First-principles data

H-passivated 4H-SiC(000$\bar{1}$) surface with bilayer steps, reaction H* + H* → H2(g) (recombinative desorption) at two neighbouring atoms of a step's edge (Si-H and Si-H), 2.62 nm² slab cell | r2SCAN+rVV10 (remark: not checked against measurements; a structure isn't fully relaxed; its electronic state is in doubt) | overall reaction energy, products separated 3.12 eV | desorption energy of the gas-phase product 0.03 eV
α-quartz SiO$_{2}$ [#154], carbon substituting for silicon neighboring carbon substituting for oxygen, charge +1, spin 1/2, about C1 symmetry, nucleus: C with 2 O at 1.28 Å and 1 C at 1.45 Å, part of the defect, 1.45 Å from the atom with the most spin | r2SCAN on HSE06 geometries | Voronoi atomic spin population ρ 0.104 electrons
second transition state for H$_{3}$PO$_{4}$-assisted hydrolysis of the Si–N bond in the silicon nitride cluster model Si(NH$_{2}$)F$_{2}$-NH$_{2}$ in aqueous solution, 3 further explicit waters, etchant at 1 mol/L, associative path; at this point: H transfer | B3LYP-D4/C-PCM | Si–N distance to the leaving group 1.970 angstrom | modulus of the imaginary frequency ω$_{i}$ 850 cm^-1
chlorine interstitial (Cl_i) in amorphous Ga-Zn oxide with Ga:Zn = 2:1, charge -1, as a chloride ion, with Cl bonded to Ga at 2.29 Å, Ga at 2.60 Å | DFT-r2SCAN (remark: a learned potential made the glass) | highest local vibrational mode frequency of the defect (harmonic, frozen host) 257 cm^-1 | Bader charge of that Cl -0.64 e
a-InGaZnO$_{4}$ at a low density of 4.75 g/cm³, In atom (bonded to 5 O at 2.09 to 2.16 Å), pristine structure from quench run 6 | r2SCAN with semicore states (remark: such values missed their lab check, which had only other elements; a learned potential made the glass) | ¹¹⁵In nuclear quadrupole coupling constant (C_Q) 227 MHz
Sb substituting for Cu at the Σ5 (210)[001] symmetric tilt grain boundary in fcc Cu, one Sb atom per 0.14 nm² of boundary, pulled along its normal at 0 K with the lateral lattice held, 30-site bicrystal 3.6 Å across at its narrowest with boundaries 12 Å apart, strain counted from the clean bicrystal's length | DFT-r2SCAN (remark: not fully relaxed) | maximum void radius (center to nearest nucleus) at 21% strain 2.6 angstrom | largest lateral slip between neighbouring atoms (at 21% strain) 0.5 Å
monoclinic HfO2 [P21/c], vacancy of Hf, charge -1, spin 1/2, about C1 symmetry | r2SCAN on HSE06 geometries (remark: the state is in doubt) | net spin magnetization summed over all Hf sites 0.00 electrons | net spin magnetization summed over all O sites 1.00 electrons
transition structure for the gas-phase conversion of Al(CH$_{3}$)$_{3}$ and SiH(NH$_{2}$)$_{3}$ into AlH(CH$_{3}$)$_{2}$ and Si(CH$_{3}$)(NH$_{2}$)$_{3}$, singlet path; second reactant: a molecular model of a hydride on nitride; surface modeled: silicon nitride | ωB97X-D3(BJ) (remark: another of the model's groups binds in the highest saddle, which may lie too low) | r(Si–C) for the bond being formed 1.95 angstrom | BO_Mayer(Si–C) of the forming bond 0.97
reaction ScCpCl* → ScCl* + (Cp)* on Al/Sc-terminated Al3Sc(111) | rev-vdW-DF2 (remark: this method missed its lab check; DFT didn't follow the whole path) | E$_{a}$ from the adsorbed reactant 1.63 eV
proton bound to oxygen at the 180-degree domain wall on (010) in polar orthorhombic (Pca21) Hf$_{0.5}$Zr$_{0.5}$O$_{2}$, no sign change of the tetragonal order parameter at the wall, polar sheets in register, layer-by-layer cation order along c, charge +1 defect at (x, y, z) = (0.25, 0.75, 0.25) of the nonpolar parent cell, 3-fold O site, one every 53 Å² of wall, O remains in its metal tetrahedron during wall migration | r2SCAN+rVV10 (remark: not checked against measurements) | DW migration barrier, defect-free, same wall area 0.141 eV
the gas-phase reaction Ru(CO)4(N2) → Ru(CO)4 + N2 | CCSD(T)//PBE0-D3(BJ) | bond-breaking enthalpy at 298 K 27.4 kJ mol⁻¹
Y on Te's site in free-standing monolayer 2H-MoTe2 | dielectric-dependent range-separated hybrid r2SCAN (remark: such values missed their lab check) | charge-state transition level (+/0) referenced to the VBM 0.61 eV | charge-state transition level (+/0) under the CBM 1.29 eV | CTL (+1/0) w.r.t. vacuum -4.79 eV | charge-state transition level (0/-) referenced to the VBM 1.35 eV | charge-state transition level (0/-) under the CBM 0.56 eV | CTL (0/-1) w.r.t. vacuum -4.05 eV
gaseous PdOCl⁺, triplet, cation of: chlorooxopalladium | r2SCAN-D4//ωB97X-D3(BJ) (remark: the singlet is spin-contaminated, so the true gap may differ much) | triplet-to-singlet electronic energy change 0.23 eV
bare C54-TiSi$_{2}$(001) slab, reaction [C6H6N]* + MoO2Cl2 → Cl* + [C6H6N]MoO2Cl* at a full inhibitor layer of aniline (bound by aniline → C6H6N* + H*; 4.5 per nm²), 1.57 nm² supercell, gas pressure 10 Pa | transition-state theory on r2SCAN+rVV10 (remark: not checked against measurements; from a constrained structure, not a true saddle; the slab has a lower form; the top may be a constrained point on the way into the layer; with estimated vibrations) | activation energy for reaction out of the adsorbed state from the Arrhenius equation at 400 °C 1.10 eV | base-10 logarithm of the Arrhenius A factor for reaction from the adsorbed precursor state in s⁻¹ at 400 °C 12.2 | log10(k/s⁻¹) from the adsorbed state at 400 °C 4.0 | lg(k$_{rev}$/s⁻¹), T = 400 °C -5.0 | log10 of the reactive sticking probability at 400 °C -10.8
antipolar o-HfO$_{2}$ (Pbca) with 6.25% Cd cation substitution compensated by 3.12% vacancies on the O sublattice, no applied stress, one SQS realization with cell contents Hf$_{30}$Cd$_{2}$O$_{62}$ | r2SCAN+rVV10 | effective number of nearest neighbors of Cd 5.3 | mean bond distance of Cd to its bonded neighbours 2.270 angstrom | effective number of nearest neighbors of Hf 6.7 | mean bond distance of Hf to its bonded neighbours 2.127 angstrom | effective number of nearest neighbors of O 3.4 | mean bond distance of O to its bonded neighbours 2.129 angstrom
β-phase Si$_{3}$N$_{4}$(0001) with surface group densities of 6.0 nm⁻² (NH$_{2}$) and 6.0 nm⁻² (NH), reaction N-H* + GaMe3 → N-GaMe2* + CH4 (first ligand exchange), 1.50 nm² slab cell | transition-state theory on ωB97M-V//r2SCAN+rVV10 with a CCSD(T) cluster correction (remark: r2SCAN+rVV10 missed its lab check on barriers) | log10 k$_{ads}$→TS (k in s⁻¹) at 400 °C 1.7